We ran r2SCAN+rVV10 on monoclinic B2 F8 Ge1 [C2] and found that its per-atom electron population of the occupied F(2p) states is 5.5 and its fluorine 2p band centre (filled states only, valence band top at zero) is -3.25 eV.

When hexagonal C1 In1 Y2 [P6_3/mmc] is calculated with r2SCAN, the per-atom electron population of the occupied Y(4d) states is 1.8, the per-atom electron population of the occupied In(5s) states is 1.3, the mean energy of the filled indium 5s states measured from the Fermi level is -4.73 eV, the per-atom electron population of the occupied In(5p) states is 2.2, the mean energy of the filled indium 5p states measured from the Fermi level is -1.32 eV and the per-atom electron population of the occupied C(2p) states is 3.4.